Q: What does r²SCAN give for oxygen vacancy with incorporated nitrogen near the interface of amorphous SiO₂ on amorphous InGaZnO₄, model 2 (2.3 angstroms inside the InGaZnO₄ (amorphous) from interface 1) (remark: one site in one model; a metastable level in HSE06; the glass itself may hold the carrier; includes a wider rearrangement of the stack; an unsure charge correction; the same calculation in HSE06 missed its lab check)?
A: The thermodynamic charge-state transition energy (+3/+2) measured from the valence band top of amorphous InGaZnO₄ is 0.04 eV.